Computed values

r2SCAN+rVV10//rev-vdW-DF2 gives an adlayer of C6H6 on Ru(10-11) (1.59 nm² cell) (remark: not checked against measurements; a forced packing, past saturation) a mean adsorption energy per adsorbate at 3.2 per nm² (negative values mean binding) of -1.94 eV.